{"compound": "rhombohedral Ta2AlC", "space_group": "R3m, #160", "system": "Ta_i (q = 0) center, 28-atom cell", "method": "PBEsol", "density of states within about 0.4 eV of the Fermi level [states/eV per atom]": 0.364}
{"compound": "tetragonal La2ScPt4Al3", "space_group": "P-4m2, #115", "system": "V_Pt (q = 0) center (site 3 of 3), 30-atom cell", "method": "optPBE-vdW", "density of states within about 0.4 eV of the Fermi level [states/eV per atom]": 0.775}